With r2SCAN+rVV10, we obtain for the ligand transfer F* + SiHCl(CH3)2 → Cl* + SiHF(CH3)2, which hands Cl to a top Al atom (originally bonded to 3 O and 3 F) on fluorinated α-Al2O3(0001), with 15.3 F per nm² (1.37 nm² cell) a Cl-Al separation at the saddle point (bond formed in the reaction) of 2.28 Å, a Si-F separation at the saddle point (bond formed in the reaction) of 1.97 Å, a Si-Cl separation at the saddle point (bond broken in the reaction) of 2.67 Å, a F-Al distance at the transition state, a bond that the reaction breaks, shorter of two of 1.82 Å, a F-Al distance at the transition state, a bond that the reaction breaks, longer of two of 2.36 Å and a lower-bound estimate of the imaginary harmonic frequency at the transition state of 138 1/cm.
With r2SCAN+rVV10, we obtain for the ligand transfer F* + SiCl2(CH3)2 → Cl* + SiFCl(CH3)2, which hands Cl to the added Al atom (originally bonded to 5 F) on α-AlF3(01-12) with one added AlF3 unit (1.92 nm² cell) a Cl-Al separation at the saddle point (bond formed in the reaction) of 2.23 Å, a Si-F separation at the saddle point (bond formed in the reaction) of 1.85 Å, a Si-Cl separation at the saddle point (bond broken in the reaction) of 2.53 Å, a F-Al separation at the saddle point (bond broken in the reaction) of 1.84 Å and a lower-bound estimate of the imaginary harmonic frequency at the transition state of 87 1/cm.